Calculated properties

MgCdZnO3 [P3m1], -1.5% biaxial strain in the (0001) plane; DFT-PBEsol; ΔE vs. the undeformed cell: 3.615 meV atom⁻¹; half-trace of the in-plane stress tensor (compression negative): -2.858 GPa